Calculated properties

Task: estimate the TASK result for CaNbVO₆ (Cm) (strained +4.5% in shear between [010] and [100]) (remark: doubtful).
Answer: hole effective mass m_h* harmonically averaged over directions 3.877 m₀